First-principles data

[r2SCAN+rVV10] CHF₃ on an unpassivated Si₀.₅Ge₀.₅(100) film surface, buckled dimers, primitive (2×2) reconstruction, molecular adsorbate, areal density 0.82 nm⁻² (remark: one random arrangement of the alloy): shortest nonbonded F···Si distance between adsorbate F and surface Si = 3.09 Å, maximum change in C–F bond length upon adsorption = 0.010 Å, maximum change in C–H bond length upon adsorption = -0.001 Å